DFT results

* Hf6TeSe3 (space group Amm2): rVV10 frequency of the lowest Γ-point optical mode (negative values denote imaginary frequencies) 64.84 cm^-1